Hf2ReZn (Fm-3m)
functional: DFT (PBEsol)
formation energy: -0.27 eV per atom

W17FeSi36 (P4/mmm)
functional: r2SCAN meta-GGA
formation energy: -0.29 eV per atom

La3InS6 (P21212)
functional: r2SCAN meta-GGA
formation energy: -2.09 eV per atom

Sr4AlTi3O12 (Im-3m)
functional: r2SCAN meta-GGA
formation energy: -3.30 eV per atom

AlHfTaN4 (P21/c)
functional: r2SCAN meta-GGA
formation energy: -1.47 eV per atom

NaSr4CuNi4Ga2Te4O24 (P-1)
functional: r2SCAN+U
formation energy: -1.83 eV per atom

Cu2SiS3 (Cmc21)
functional: r2SCAN meta-GGA
formation energy: -0.52 eV per atom

Th4O7 (Fd-3m)
functional: r2SCAN+rVV10
formation energy: -3.99 eV per atom

NaScSnN2 (P63mc)
functional: r2SCAN+rVV10
formation energy: -0.86 eV per atom

WO3 (P2/c)
functional: r2SCAN meta-GGA
formation energy: -2.23 eV per atom
experimental value: WO3 (P21/c): formation enthalpy = -200 kcal/mol

Cu4CoIn3Te8 (P-4)
functional: revTPSS
formation energy: -0.07 eV per atom

Hf15Ti4C16As4 (P-3m1)
functional: r2SCAN+rVV10
formation energy: -1.05 eV per atom

Nb10S18F3 (P3m1)
functional: r2SCAN+rVV10
formation energy: -1.44 eV per atom

CsK2Ag2H4I4F5 (P-42m)
functional: r2SCAN meta-GGA
formation energy: -1.57 eV per atom

Li2ZnSi2Te2Se4 (Fdd2)
functional: r2SCANh
formation energy: -0.76 eV per atom

Cs2Cu3InTe4 (Ibam)
functional: r2SCAN+rVV10
formation energy: -0.58 eV per atom

MgNiAl6Nb2V6O32 (R3)
functional: r2SCAN+rVV10
formation energy: -2.63 eV per atom

PbSiO4 (I41/amd)
functional: r2SCAN+rVV10
formation energy: -1.93 eV per atom

Ti2PTe2 (P63/mmc)
functional: r2SCAN+rVV10
formation energy: -0.98 eV per atom

Cu2MgAl3PS5 (P-4m2)
functional: r2SCAN meta-GGA
formation energy: -1.04 eV per atom

Cu2Ge3O8 (C2/m)
functional: r2SCAN+U+rVV10
formation energy: -1.52 eV per atom

ScTi2Ni4Pd5 (P4/mmm)
functional: r2SCAN meta-GGA
formation energy: -0.56 eV per atom

Cu19Sn20I (P3m1)
functional: r2SCAN+rVV10
formation energy: -0.01 eV per atom

Cs2AgPaTe4 (Fddd)
functional: r2SCAN meta-GGA
formation energy: -0.91 eV per atom

PrNbO4 (C2/c)
functional: r2SCAN meta-GGA
formation energy: -3.40 eV per atom

Pt2Ga (Pnma)
functional: r2SCAN meta-GGA
formation energy: -0.58 eV per atom

Sc6Ta2C7 (Fm-3m)
functional: DFT-LDA
formation energy: -0.66 eV per atom

V5S9 (C2)
functional: r2SCAN meta-GGA
formation energy: -1.09 eV per atom

KTlIn6Ga4O16 (P2/m)
functional: r2SCAN meta-GGA
formation energy: -1.84 eV per atom

ordered AgAlSe1.5S0.5 (C2)
functional: r2SCANh
formation energy: -0.83 eV per atom

HfTiMoO7 (P21/m)
functional: r2SCAN+rVV10
formation energy: -2.94 eV per atom

SrPb5Be24Hf6O42 (P31m)
functional: r2SCAN meta-GGA
formation energy: -2.93 eV per atom